Formula & Method & Remark & Activation energy from the adsorbed reactant [eV] & Transition-state energy referenced to the vapour-phase reactant [eV] \\
\hline
elementary step Al(C2H5)Cl2* → AlCl2* + C2H5* over Al/Cu-terminated CuAl2(101) (θ phase) & r²SCAN+rVV10//rev-vdW-DF2 & the same calculation in rev-vdW-DF2 missed its lab check & 0.81 & -0.91 \\